According to rev-vdW-DF2, the reaction TiCpCl3* → Ti(cyclo[CCHCHCHCH])Cl3* + H* on Al-terminated Al3Ti(110) precovered with 5.0 C2H5 per nm² (slab cell with a surface area of 1.4 nm²) (remark: the layer rearranges into a higher form than its reference, and a lower one may exist) has a C-H bond length in the transition state (breaking bond) of 1.58 Å, an absolute value of the transition-state imaginary frequency, frozen slab of 1221 1/cm and a ZPE correction to Ea,fwd of -0.19 eV. According to rev-vdW-DF2, a layer of O atoms adsorbed on the (210) surface of TiSi terminated by Si and Ti (axes b < c < a, 10.3 O atoms/nm²) (remark: this method missed its lab check on pure metals) has a mean adsorption energy per adsorbed O atom with respect to gaseous H₂O minus H₂, negative = exothermic of -1.45 eV. At the r2SCAN-D4//rev-vdW-DF2 level, solid Re(Et)O3 (crystal of discrete molecules packed in P21/c, 4 f.u. in the primitive cell) (remark: the same calculation in rev-vdW-DF2 missed its lab check on differences between like compounds; melting and decomposition are ignored; this method overstates metal-organics' vapor pressures, on average over tenfold) shows a vapour pressure at -50 °C expressed as log₁₀(p/Pa) of -1.9, a vapour pressure at 0 °C expressed as log₁₀(p/Pa) of 1.2, a vapour pressure at 25 °C expressed as log₁₀(p/Pa) of 2.3, a vapour pressure at 50 °C expressed as log₁₀(p/Pa) of 3.2 and a sublimation temperature at 1 Torr vapor pressure of 294 K. According to r2SCAN ΔSCF on r2SCAN+rVV10 geometries, a B atom (in B2H6; bonded to 4 H) of reacted B2H6 (rearranged) on OH-terminated m-HfO₂(001) (7.6 bridging OH nm⁻²) (coverage 0.95 × 10¹⁴ cm⁻²) (remark: not checked against measurements; other products may be lower) has a B 1s core-level shift (CLS) from the line of B with bonds to 4 H and to B in gas-phase B₂H₆ of -3.20 eV, an initial-state contribution to the B 1s core-level shift relative to B bonded to 4 H and B in gas-phase B₂H₆ of -1.21 eV and a final-state contribution to the B 1s core-level shift relative to B bonded to 4 H and B in gas-phase B₂H₆ of -1.99 eV. According to transition-state theory on r2SCAN+rVV10, the reaction Al-N + NH3 → Al-NH2 + H-N of one molecule with one Al-N bond in Al₃O₃N in the amorphous state (at a representative 1.92 Å Al–N bond, with the attacked Al coordinated by 2 O and 2 N, and the leaving N by 4 Al at 100°, 101° and 113° to that bond) (remark: not checked against measurements; a learned potential made the glass; other bonds change too; may be several orders of magnitude too high; the search is unsure in glasses with a metal; includes the molecule's move from another atom, where it may react more easily; rough, as the saddle's unstable mode wasn't resolved; no tunnelling or back reaction) has a log10 of the first-order rate constant in s⁻¹ at 25 °C for a molecule adjacent to the bond of -17.4. At the LAK on r2SCAN geometries level, heavily doped Si (Fd-3m) with Be substituting for 1.56% of the host atoms (7.7×10²⁰ cm⁻³) (neutral dopants on a regular lattice, r2SCAN cell of the dopant-free crystal, SOC off) (remark: the same calculation in HSE06 missed its lab check) shows an optical mass m_opt of the pristine host in the rigid-band approximation (RBA) at equivalent hole doping of 0.409 m0 and an unscreened plasma energy of the undoped host in the rigid-band approximation at the same hole concentration of 2.29 eV. According to HSE06, the (Ca(Ga) + Sc(Ga)) complex in wurtzite GaN in P6₃mc, No. 186 (charge +1, spin 1, about Cs symmetry, nucleus: Ga with 4 N at 1.91 to 1.99 Å, 1.99 Å from the atom with the most spin, mean of 2 alike) (remark: the isotropic part lacks core polarization) has a ⁶⁹Ga A-tensor eigenvalue of least magnitude of -39.4 MHz, a ⁶⁹Ga principal hyperfine coupling constant (second largest in magnitude) of -41.4 MHz and a gallium-69 hyperfine parameter along the principal axis of strongest coupling of -43.1 MHz. According to LAK on r2SCAN geometries, an O atom (bonded to 1 In and 2 Ga at 1.84 to 2.29 Å) in amorphous multicomponent oxide with In, Ga and Zn cations in a mole ratio of 2:3:1 (defect-free, melt-quenched sample 7) (remark: such values missed their lab check; a learned potential made the glass) has a C_Q(¹⁷O) of 5.22 MHz. According to LDA, layered hexagonal (held flat) Al0.75Sc0.25N with P on 4.17% of the anion sites (stress-free, one quasi-random Al36Sc12P2N46 cell) (remark: not checked against measurements) has a relative energy with respect to the wurtzite phase of 142.2 meV per formula unit. According to r2SCAN, an O atom (bonded to 1 Ga and 2 Zn; 1.60 Å from the defect) at an O vacancy holding two H (charge +2; as one H on metal and a hydroxyl; the missing O was bonded to 2 Ga and 2 Zn; nearest metals Ga at 1.7 Å, Ga at 2.3 Å, Zn at 2.4 Å, Zn at 2.5 Å and Ga at 3.5 Å) in amorphous ternary oxide containing gallium and zinc in a mole ratio of 2 to 1 (remark: such values missed their lab check; a learned potential made the glass) has a C_Q(¹⁷O) of -2.97 MHz and an asymmetry parameter of the nuclear quadrupole interaction of 0.78. At the optB88-vdW on rev-vdW-DF2 geometries level, an ordered monolayer of the phosphonic acid C6H6F9O3P (R-PO(OH)2 → RPO3H* + H*, R = 1H,1H,2H,2H-perfluorohexyl, H* on a surface anion) on TiO₂ (anatase, (101) surface, no adsorbates) (Γ = 3.45 molecules nm⁻², 2/cell) (remark: this kind of calculation missed its lab check; such changes were mostly too negative) shows a coating-induced vacuum level shift without band bending of 0.46 eV. At the harmonic transition-state theory on optB88-vdW//rev-vdW-DF2 level, the reaction Al(N(CH3)2)2(Me-amd)* → Al(N(CH3)2)2* + Me-amd* on Al-terminated Ni2Al3(10-11) (Me-amd: N,N'-dimethylacetamidinate) (remark: the same calculation in rev-vdW-DF2 missed its lab check on barriers; the barrier may be far too high, as the path may not begin at the reactant's lowest pose; no saddle, as the path falls straight to the products) shows a log10 kf(200 °C) in s⁻¹ of 8.2, a log10 kf(300 °C) in s⁻¹ of 9.1, a log10 kf(400 °C) in s⁻¹ of 9.8, a log10 of the backward rate constant in site⁻¹ s⁻¹ at 300 °C and unit coverages of 5.5 and a log10 γ at 300 °C, γ = reaction probability per gas-surface collision of 0.0. At the optB88-vdW on rev-vdW-DF2 geometries level, an ordered monolayer of the phosphonic acid C4H11O3P (R-PO(OH)2 → RPO3* + H2, R = butyl) on bare (110) surface of NiAl (Γ = 4.33 molecules nm⁻², 1/cell) (remark: this kind of calculation missed its lab check; such changes were mostly too negative; noisy by about 0.05 eV) shows a ΔWF upon coating of -2.02 eV. According to harmonic transition-state theory on RPBE//rev-vdW-DF2, loss of one O atom from adsorbed CH₃O to the surface, forming CH₃* and O*, on Si-terminated Mo₅Si₃(110) has a log10 kf(200 °C) in s⁻¹ of 1.9, a log10 kf(300 °C) in s⁻¹ of 4.1, a log10 kf(400 °C) in s⁻¹ of 5.7 and a log10 of the backward rate constant in site⁻¹ s⁻¹ at 300 °C and unit coverages of -3.6. At the r2SCAN level, Co substituted for W at the (211) twin boundary of C11b-type WSi₂ (one solute per 0.85 nm² of GB, occupying the W site that is most compressed) (remark: not checked against measurements) shows an E_seg relative to a substitutional site in bulk WSi₂ (negative if bound) of -0.45 eV. At the ωB97X-D3(BJ) level, the gas-phase abstraction reaction of F atoms with SiCl(CH₃)₃ to give SiCl(CH₂)(CH₃)₂ and HF shows a ΔSr(T = 298 K, P = 1 bar) of 33.0 J/(mol K) and a zero-point energy correction to the reaction enthalpy of -11.4 kJ/mol. According to HSE06 on r2SCAN geometries, a Zn atom (bonded to 4 O and 1 H; to 5 O without the defect; 1.75 Å from the defect) at an O vacancy with one H 2.6 Å away (charge -1; as H on metal; the missing O was bonded to 1 In, 1 Ga and 1 Zn; the metals nearest to the vacant site are In at 1.5 Å, Ga at 1.6 Å, Ga at 2.6 Å, Ga at 3.5 Å and Ga at 3.6 Å) in InGaZnO₄ in the amorphous state (remark: such values missed their lab check; a learned potential made the glass; the structure isn't a minimum in HSE06; metals trap two of the electrons, and in HSE06 such forms are almost never as stable as charge +1) has a C_Q(⁶⁷Zn) of 7.3 MHz. At the rev-vdW-DF2 level, atomic boron occupying a subsurface interstice of cobalt/silicon-terminated CoSi₂(110) (most stable subsurface site at depths of 2.15 to 4.3 Å, 1.2 B per nm²) (remark: this method missed its lab check on pure metals) shows a formation energy of absorbed B from gas-phase BH₃ with 3/2 H₂(g) as by-product (negative means exothermic) of 0.54 eV and an energy relative to the B adatom of 0.75 eV. At the r2SCAN+rVV10 level, the etch step *GaCl2 + Cl2(g) → *GaCl2-Cl + Cl (on 1 As), where Cl is shared with Ga (Cl2 splitting its Cl-Cl bond; once the site has reacted with 2 Cl2) on bare GaAs(110) slab (A_cell = 1.35 nm²) (remark: not checked against measurements; a barrierless path may exist; a higher saddle may lie on the way; a lower path may exist; the molecule first splits at other atoms; the saddle covers only a later part of the step) shows an Ea from the start of the path of 0.28 eV and a relative TS energy (separated reactants = 0) of -3.08 eV. At the r2SCAN level, an interstitial Ge in phosphosilicate glass, one P to every eight Si (q = 0 e, averaged over the simulation cells) (remark: not checked against measurements; the glass is a bond-switching model; a lower path may be missing) shows a barrier for 10 Å migration out of its deepest site of 2.46 eV. According to PBEsol on HSE06 geometries, an O vacancy with added 2 Cl (charge 0; 0.9 Å into the amorphous InGaZnO4 from the interface; nearest its centre are Al at 1.3 Å, O at 1.3 Å and O at 1.9 Å) in a stack of amorphous Al₂O₃ on an amorphous InGaZnO₄ substrate (remark: atoms' shifts narrowly missed their lab check; one small model of the interface; includes a wider rearrangement of the stack) has an initial-state O 1s BE with the defect minus that without it, for one atom 6.0 Å from the defect center of -0.05 eV. According to PBEsol on r2SCAN geometries, Au diffusion via vacancies in VN in P6̄m2, No. 187 (replacing nitrogen, with a nitrogen-site vacancy as its partner) (remark: the same calculation in r2SCAN missed its lab check; an upper bound) has an activation energy of diffusion at a fixed vacancy concentration of 2.53 eV. At the CCSD(T)//ωB97X-D3(BJ) level, the gas-phase dissociative electron attachment e⁻ + AlMe3(thf) → AlMe2(thf) + CH3⁻ (thf: tetrahydrofuran) (remark: not checked against measurements) shows a thermochemical threshold Eth(0 K) of 3.62 eV. At the transition-state theory on RPBE level, a single Bi adatom at a close-packed step of fcc Co(100) (remark: the same calculation in r2SCAN+rVV10 missed its lab check on barriers; the prefactor is assumed, and may be tenfold off) shows an exchange-mediated step-descent rate per path, 25 °C of 0.00041 s⁻¹, an exchange-mediated step-descent rate per path, 100 °C of 0.55 s⁻¹, an exchange-mediated step-descent rate per path, 250 °C of 2000 s⁻¹ and an exchange-mediated step-descent rate per path, 400 °C of 190000 s⁻¹. At the RPBE on r2SCAN+rVV10 geometries level, one Sc atom on free-standing graphene with a divacancy rebuilt as three pentagons and three heptagons (remark: the same calculation in r2SCAN+rVV10 missed its lab check) shows a −ΔE_ads at the most stable site, relative to the free atom of 2.99 eV, a saddle-point energy for passing through, measured from the free-atom limit of 2.00 eV, an energy relative to an adatom on the pristine sheet at its deepest site of -2.13 eV and an energy of the penetration transition state referenced to the adatom on the pristine sheet of 2.85 eV. According to PBEsol, the band of the antisymmetric N-H stretch of hydrogen-bonded NH2 bonded to Hf and Si (one mode per cell) at the reacting site after the step N-HfCl3* + N2H4 → N-HfCl2(NHNH2)* + HCl (earlier: HfCl4 binds at N-H and loses Cl as HCl) on (0001) surface of β-Si₃N₄ bearing 6.0 NH₂ and 6.0 NH per square nanometer (1.5 nm² per periodic cell) (remark: the product may have lower forms) has a mean bond length ⟨r⟩ of the stretching bonds of 1.028 Å. According to r2SCAN molecular dynamics, the recoil ejection of H from the surface of bare p(2×2) buckled-dimer (100) surface of silicon modified by adding 6.8 HCl per square nanometer (H atom 1.87 Å below the topmost atom, with 1 H-Si bond to the surface, recoil along the outward surface normal, 1.18 nm² cell, 0 K) (remark: this method missed its lab check on differences between elements' cohesive energies) has a recoil ejection threshold of 3.79 eV and a ratio of the threshold recoil energy Tth to the fixed-atom removal energy E_rem of 1.10. According to r2SCAN+rVV10, anatase TiO₂:In,Mo (2 In and 1 Mo at Ti sites, 16-formula-unit cell) (minimum-energy configuration among those examined, symmetry C2, at zero applied stress) (remark: not checked against measurements) has an effective CN of In atoms of 5.9, a maximum atomic displacement of In relative to its ideal position of 0.02 Å, a ⟨Mo–X⟩ bond length of 1.884 Å, a shortest Mo bond length of 1.846 Å, an effective CN of Mo atoms of 5.5 and a maximum atomic displacement of Mo relative to its ideal position of 0.00 Å. According to r2SCAN-D4/SMD//B3LYP-D4, aqueous-phase oxidative attack of H₂O₂ on the Ge–Ge bond of a Ge(GeH₃)₂(OH)-GeH₃ cluster representing germanium (oxidation in a single elementary step, 1 molar etchant, 3 more waters included explicitly) (remark: this method missed its lab check; the change with temperature is unreliable; another saddle is lower in this method; ωB97M-V's barriers for Ge and SiGe are far above those from measured etch rates) has a log10 of the per-bond transition state theory rate in s⁻¹ at 80 °C in 1 M etchant of -5.1. At the r2SCAN level, (112̄5)[11̄00] symmetric tilt grain boundary in hcp Zr (remark: not checked against measurements; r2SCAN puts another bulk phase lower; may depend on the cell's size; the boundary is a wide layer) shows a W_sep referenced to bulk-cut surfaces after relaxation of 3.21 J/m². At the HSE06 on r2SCAN geometries level, an O atom (bonded to 3 Ga; 3.32 Å from the defect) at an O vacancy holding two H (charge +2; as one H on metal and a hydroxyl; the missing O was bonded to 3 Ga and 1 Zn; nearest metals Ga at 1.8 Å, Ga at 2.0 Å, Ga at 2.4 Å, Zn at 2.7 Å and Ga at 3.5 Å) in amorphous multicomponent oxide with In, Ga and Zn cations in a mole ratio of 1:4:1 (remark: such values missed their lab check; a learned potential made the glass) shows a C_Q(¹⁷O) of 6.13 MHz. According to r2SCAN+rVV10, the etch step *WOF2 + *F → WOF3(g) (the W is an adatom, and takes F from the terrace) on W(110) with 0.9 F/nm² on the terrace (1.13 nm² slab cell) (remark: the saddle may be that of another motion) has a ΔZPE of the barrier of -0.01 eV.